Simulation summary

| Crystal | Symmetry | System | Theory | Formation energy [eV per atom] |
|---|---|---|---|---|
| OsC2O2I3 | Cm, no. 8 | - | r2SCAN+D3 | -0.5 |
| LiHfTiO4 | Imma, no. 74 | - | r2SCAN meta-GGA | -3.2 |
| CsAlPoTe | I212121, no. 24 | - | HSEsol | -0.8 |
| Gd3Bi3O8Cl2 | P4mm, no. 99 | - | DFT (PBE) | -2.3 |
| Co3TiO6 | R3, no. 146 | - | r2SCAN+U | -1.8 |
| Zr4CdGa2 | Cmmm, no. 65 | - | r2SCAN meta-GGA | -0.4 |
| KB5C | Ima2, no. 46 | - | DFT (PBE) | -0.1 |
| La6MgInC2 | P4/mmm, no. 123 | - | r2SCAN+rVV10 | -0.3 |
| NaZnAs | P-6m2, no. 187 | - | r2SCAN+rVV10 | -0.5 |
| FeOCl·2H2O | P21, no. 4 | - | DFT (PBE) | -1.0 |
| 1T-lithium titanium disulfide | - | ISPIN = 1 | r2SCAN meta-GGA | -1.6 |
| Li2NiAlO4 | Imma, no. 74 | - | r2SCAN+U | -2.2 |